Computed values

| formula | symmetry | case | method | remark | result |
|---|---|---|---|---|---|
| F6HgMn | R-3, rhombohedral | neutral Hg monovacancy, 32 atoms/cell | MS-PBEl | - | total spin magnetic moment of the cell 10 Bohr magnetons; largest on-site spin moment 2.719 Bohr magnetons |
| AcNaPb2S4 | I4/mmm, tetragonal | (100) slab, 8.9 Å thick layer | PBEsol | - | valence band maximum below the vacuum level 4.37 eV |
| C4MoTaZr2 | P1, triclinic | neutral H interstitial, 32-atom supercell, elemental reference states | r²SCAN | - | E_f 0.93 eV |
| Bi2O2Sr5 | P4/mmm, tetragonal | Sc substituting for Sr (12-fold site), on 1 of 20 sublattice sites | r2SCAN+rVV10 | doubtful: the moment doesn't fit the electron count, so bands are partly filled on this k-mesh | total spin magnetic moment of the cell 0.750 Bohr magnetons; largest on-site spin moment 0.239 Bohr magnetons |
| Ga3In5Se7Te | Pm, monoclinic | As substituting for Se (site 1 of 7), doped with 14.3% arsenic | r2SCAN+D3(BJ) | doubtful: the k-mesh, or the interpolation on it, may be too coarse | lattice parameter a 6.996 Å; lattice parameter b 3.930 Å; lattice parameter c 16.47 Å; average distance from the dopant site to its 3 nearest neighbors 2.612 Å |
| Ag7Pt5 | Pm, monoclinic | neutral O interstitial, supercell of 36 atoms, under platinum-rich conditions | TM | doubtful: it includes the strain energy of another functional's geometry | E_f 1.08 eV |
| CsVS3 | P-1 | Ba substituting for Cs, 25% Ba | HSE06 | doubtful: the run may have ended in a false, metastable or unconverged electronic or spin state | total spin magnetic moment of the cell 1 Bohr magnetons; largest on-site spin moment 1.530 Bohr magnetons |
| zinc blende cadmium selenide | - | (110) slab, 6.5 Å thick layer | PET-OMat-S (machine-learned potential) | - | surface energy σ 0.29 J m⁻² |
| LuTaO4 (lutetium tantalate) | C2/m, monoclinic | N substituting for O (next to 1 Lu and 2 Ta), on 1 of 24 sublattice sites | PBEsol | - | total spin magnetic moment of the cell 1 Bohr magnetons; largest on-site spin moment 0.561 Bohr magnetons |
| CoCuAl6 | Pmmm | neutral Cu-on-Co antisite, 32-atom cell | PBEsol | - | near-Fermi-level density of states (DOS, window half-width ≈ 0.4 eV) 0.436 states/eV per atom |
| CuNiS4 | - | freestanding sheet | HSE12 | - | near-Fermi-level density of states (DOS, window half-width ≈ 0.4 eV) 0.279 states/eV per atom |
| Ti3In2 | R-3m | (10-11) surface, 3.9 Å film | r²SCAN | - | WF 4.15 eV |